First-principles data

Compound & Symmetry & Case & Theory & Remark & Result \\
\hline
F$_{6}$MgRb$_{2}$Zn & P4/mmm, no. 123 & $\mathrm{Al_{Zn}}$, 1 out of 4 & DFT-r2SCAN & - & lattice constant a 5.805 Å; lattice constant c 4.107 Å; mean distance from the doped site to its 6 nearest neighbours 1.844 Å; change in volume per atom 1.816 % \\
Fe$_{3}$Al (triiron aluminide) & P4/mmm, no. 123 & - & DFT-r2SCAN & - & lattice constant a 3.022 Å; lattice constant c 5.343 Å \\
AgCuAu2Sn2 & C2/m & Cd substituting for Ag, 1 in 6 & DFT-PBEsol & - & lattice constant a 5.796 Å; lattice constant b 13.30 Å; lattice constant c 5.907 Å; mean distance from the doped site to its 12 nearest neighbours 2.932 Å; change in volume per atom 0.901 % \\
NiTi$_{2}$ & Fd$\bar{3}$m, no. 227 & $\mathrm{Mo_{Ti}}$ (6-fold site), 1 out of 16 & DFT-r2SCAN & - & lattice constant a 11.22 Å; mean distance from the doped site to its 6 nearest neighbours 2.518 Å; change in volume per atom -0.530 % \\
L12 AuCu$_{3}$ & - & $\mathrm{Ti_{Au}}$, 1 out of 8 & DFT-r2SCAN & - & lattice constant a 3.732 Å; mean distance from the doped site to its 12 nearest neighbours 2.611 Å; change in volume per atom -0.407 % \\
C$_{8}$Si$_{5}$Ti$_{3}$ & Pm, no. 6 & $\mathrm{N_{C}}$ (site 3 of 8), 1 out of 16 & DFT-r2SCAN & - & lattice constant a 5.480 Å; lattice constant b 3.158 Å; lattice constant c 10.42 Å; mean distance from the doped site to its 4 nearest neighbours 1.928 Å; change in volume per atom -0.710 % \\
SrCa3Mg4 & P4/mmm & Zr substituting for Ca (site 1 of 3), 8.33% Zr & DFT-r2SCAN & - & lattice constant a 5.644 Å; lattice constant c 8.030 Å; mean distance from the doped site to its 8 nearest neighbours 3.186 Å; change in volume per atom -2.306 % \\
AlAsGaN & P222$_{1}$, no. 17 & $\mathrm{Se_{As}}$, 1 out of 8 & DFT-r2SCAN & - & lattice constant a 5.031 Å; lattice constant b 5.049 Å; lattice constant c 5.064 Å; mean distance from the doped site to its 4 nearest neighbours 2.444 Å; change in volume per atom 0.184 % \\
Cu$_{2}$PuSi$_{2}$ & I4/mmm, no. 139 & $\mathrm{Ni_{Cu}}$, 1 out of 10 & DFT-PBEsol & not the ground state & lattice constant a 3.938 Å; lattice constant c 9.836 Å; mean distance from the doped site to its 4 nearest neighbours 2.302 Å; change in volume per atom -0.523 % \\
LaTaO$_{4}$ (lanthanum tantalate) & I4$_{1}$/a, no. 88 & - & DFT-r2SCAN & - & lattice constant a 5.410 Å; lattice constant c 11.59 Å; density 7.516 g/cm³; mean distance to the nearest neighbour 1.980 Å; shortest distance between two atoms 1.875 Å \\
Al$_{2}$As$_{3}$In$_{4}$P$_{3}$ & P3m1, no. 156 & $\mathrm{Fe_{Al}}$ (site 1 of 2), 1 out of 8 & DFT-r2SCAN & - & lattice constant a 4.148 Å; lattice constant c 20.29 Å; mean distance from the doped site to its 4 nearest neighbours 2.479 Å; change in volume per atom -0.068 % \\
V6GeSb & Pm-3 & - & DFT-r2SCAN & - & lattice constant a 4.826 Å \\
K2CdPbO4 & P2/m & - & DFT-r2SCAN & - & lattice constant a 5.891 Å; lattice constant b 3.425 Å; lattice constant c 6.406 Å \\
Ca$_{3}$LaTe$_{8}$Y$_{3}$ & R$\bar{3}$m, no. 166 & $\mathrm{W_{Y}}$, 1 out of 6 & DFT-r2SCAN & - & lattice constant a 8.713 Å; lattice constant c 21.87 Å; mean distance from the doped site to its 6 nearest neighbours 2.904 Å; change in volume per atom -2.558 % \\
Al$_{7}$Ni$_{4}$Pt$_{3}$ & P4/mmm, no. 123 & $\mathrm{Ga_{Al}}$ (site 4 of 4), x_Ga = 7.14% & DFT-r2SCAN & - & lattice constant a 2.957 Å; lattice constant c 20.66 Å; mean distance from the doped site to its 14 nearest neighbours 2.676 Å; change in volume per atom 0.152 % \\
InGa2AlAs4 & P-42m & Mg substituting for In, 1 in 4 & DFT-r2SCAN & - & lattice constant a 5.766 Å; lattice constant c 5.776 Å; mean distance from the doped site to its 4 nearest neighbours 2.549 Å; change in volume per atom -0.533 % \\